Within DFT-r2SCAN, Sm2Co5Ga2 (R-3m) is found to have a formation enthalpy of -0.22 eV atom⁻¹.
Fe5Ir3 (Cmmm) was studied in DFT-r2SCAN, where its net magnetization equals 2.31 μB/atom.
Within the study of doping limits (r2SCAN, against HSE06's band edges), Na8ZrO6 (R-3) is found to have an EC − EF at the n-type doping limit of 0.82 eV and a p-type pinning energy relative to the VBM of 0.45 eV.
Interstitial Co in GeS2 (I-42d) was studied in the study of a defect (r2SCAN, against HSE06's band edges), where its formation energy of the defect with the Fermi level at mid-gap, under growth conditions that favour it equals 1.06 eV and its interstitial formation energy at mid-gap (elemental reference) equals 0.45 eV.
Within r2SCAN+U, CuV5O12 (C2/m) is found to have an atomic volume of 10.3 Å³ per atom.
Mg2MnWO6 (R3) was studied in DFT-r2SCAN, where its net magnetization equals 0.00 μB/atom.
Within r2SCAN+U, Ba2MnO3 (C2/c) is found to have a formation enthalpy of -2.60 eV atom⁻¹.
Within the study of a defect (r2SCAN, against HSE06's band edges, with one trapped carrier's self-interaction removed), Y_Ca in Ca2ZrO4 (Pbam) is found to have a formation energy of the defect with the Fermi level at mid-gap, under growth conditions that favour it of -1.57 eV.
A (2 1 1)-oriented surface of Ru5Ir4 (I4/mmm) was studied in DFT-r2SCAN, where its E_surf equals 3.08 J m⁻².
LaMg2Ni9 (R-3m) was studied in DFT-r2SCAN, where its mean formation energy of a set of vacancies equals 0.95 eV.
Within DFT-HSE06, CaPtTeO6 (P312) is found to have a computed energy gap of 4.09 eV.
Pb31TcSe32 (I4/mmm) was studied in r2SCAN+rVV10, where its bulk modulus B equals 54 GPa.
Within DFT-r2SCAN, Sr4RuO6 (R-3c) is found to have a bulk modulus B of 106 GPa.
Within r2SCAN+rVV10, Na2Sn(OH)6 (P-3) is found to have a bulk modulus B of 37 GPa.
Bi2Mg4O9 (P-3c1) (start: r²SCAN) was studied in G0W0 from r2SCAN, where its G0W0-corrected r2SCAN minimum direct band gap equals 3.61 eV and its difference between the direct and fundamental band gaps (G0W0 from r2SCAN) equals 0.03 eV.
A (0 0 1)-oriented surface of Ca2NiIn8 (P4/mmm) was studied in DFT-r2SCAN, where its adsorption energy of intact H2S (r²SCAN) equals -0.47 eV.
Within DFT-r2SCAN, Ba4ZnO (C2/m) is found to have a density ρ of 4.22 g/cm³, a signed distance to the hull of all other phases (positive above) of 136 meV/atom, a cohesive energy (E_coh) of 2.94 eV atom⁻¹ and a total DOS at the Fermi energy of 0.71 per eV per atom.
GdBiTe3 (R3m) was studied in r2SCAN+rVV10, where its computed energy gap equals 1.24 eV.
Ba4HfO6 (R-3c) was studied in r2SCAN, of the electrons alone, at long wavelengths, where its refractive index (RI) equals 2.004 and its birefringence equals 0.051.
A (11-20)-oriented surface of Cu2ZrSn (P63/mmc) was studied in DFT-r2SCAN (remark: on (11−20), O next to Zr, H to Cu and Zr), where its H2O dissociation barrier relative to the adsorbed molecule at the r2SCAN level equals 0.56 eV, its r2SCAN saddle-point energy for H2O dissociation equals -0.57 eV and its r2SCAN energy of H2O fragments coadsorbed on neighboring sites equals -2.32 eV.
A (1 1 0)-oriented surface of AgCu2AsSe4 (I-42m) was studied in r2SCAN+rVV10, where its E_surf equals 0.44 J m⁻².
Within DFT-r2SCAN, calcite-type TiBO3 (remark: the magnetic order is undecided) is found to have a net magnetization of 0.20 μB/atom.
V36CrRh17C18 (P-6m2) was studied in DFT-r2SCAN, where its bulk modulus B equals 252 GPa.
Interstitial Co in LiNbO2 (P63/mmc) was studied in the study of a defect (r2SCAN, against HSE06's band edges), where its formation energy of the defect with the Fermi level at mid-gap, under growth conditions that favour it equals 6.01 eV and its interstitial formation energy at mid-gap (elemental reference) equals 6.01 eV.
A (0 1 1)-oriented surface of Fe3Al2Si3 (P-1) (without spin polarization) was studied in DFT-r2SCAN, where its E_surf equals 2.11 J m⁻².
Neutral V_O in Er2Si2O7 (C2/m) was studied in DFT-r2SCAN (remark: 4f moments left out), where its total magnetic moment change ΔM upon vacancy formation equals 0.00 μB.
Within DFT-r2SCAN, Sr12Si12CO36 (P1) (without spin polarization) is found to have a formation enthalpy of -3.12 eV atom⁻¹.
Within DFT-r2SCAN, the (130) surface of CaMg2Cu2 (Cmmm) is found to have an E_surf of 0.83 J m⁻².
Within DFT-r2SCAN, Sc2TeO6 (P321) is found to have an atomic volume of 11.8 Å³ per atom.
Y7Bi4 (C2/m) was studied in r2SCAN+rVV10 (remark: the magnetic order is undecided), where its maximum local magnetic moment equals 0.34 μB, its saturation magnetization equals 0.15 T, its absolute spin polarisation at the Fermi level equals 23 % and its FM stabilisation energy against the most favourable competing order equals 4 meV per magnetic atom.
Within the study of a defect (r2SCAN, against HSE06's band edges), N_i in MgHgSi2As4 (I-4) is found to have a formation energy of the defect with the Fermi level at mid-gap, under growth conditions that favour it of 3.34 eV and an interstitial formation energy at mid-gap (elemental reference) of 1.28 eV.
Within the study of a defect (r2SCAN+rVV10, against HSE06's band edges), H_i in In4Te3 (Pnnm) is found to have a formation energy of the defect with the Fermi level at mid-gap, under growth conditions that favour it of 1.17 eV.